DFT results

## Sn₂GeSi₂₁ (Cm)
SCAN results
remark: doubtful: it includes the strain energy of another functional's geometry
ΔH_mix relative to SnSi₇ (Cm) and GeSi₇ (Cm): -1.865 meV atom⁻¹